1. TaTiBa$_{2}$O$_{6}$ (No. 123): r2SCAN density of states within about 0.4 eV of the Fermi level 0.235 states/eV per atom
2. ordered Ta$_{0.5}$Nb$_{0.5}$N (No. 25), C substituting for N (C$_\text{N}$) (next to 4 Nb and 2 Ta), 25% C-doped: PBEsol density of states within about 0.4 eV of the Fermi level 0.337 states/eV per atom
3. hexagonal Laves phase Al$_{2}$Hf, Ta substituting for Hf (Ta$_\text{Hf}$), 1 out of 12: r2SCAN density of states within about 0.4 eV of the Fermi level 0.310 states/eV per atom
4. ReMnHg$_{2}$O$_{6}$ (No. 225): PBE (remark: not the ground state) density of states within about 0.4 eV of the Fermi level 0.395 states/eV per atom, spin polarisation near the Fermi level 33.41 %, highest zone-centre vibration of the computed cell 698.8 cm⁻¹, largest spin moment on one atom 3.361 μB